Calculated properties

- SrFeB [P4/nmm, tetragonal]: r2SCAN+rVV10 monolayer thickness excluding van der Waals radii 4.94 angstrom, strain ε of the layer when freed from the bulk 0.0 %, interlayer spacing in the crystal 8.76 angstrom, d_min (interlayer, atom to atom) 4.53 angstrom
- PtGeF6 [C2/m, monoclinic]: r2SCAN+rVV10 monolayer thickness excluding van der Waals radii 2.71 angstrom, interlayer spacing in the crystal 4.21 angstrom, d_min (interlayer, atom to atom) 2.78 angstrom
- YAuGeTe3 [Cmcm]: r2SCAN+rVV10 monolayer thickness excluding van der Waals radii 5.08 angstrom, interlayer spacing in the crystal 7.38 angstrom, d_min (interlayer, atom to atom) 3.81 angstrom
- ZnHCl [P2_1/c, monoclinic]: r2SCAN+rVV10 monolayer thickness excluding van der Waals radii 4.19 angstrom, interlayer spacing in the crystal 6.12 angstrom, d_min (interlayer, atom to atom) 3.38 angstrom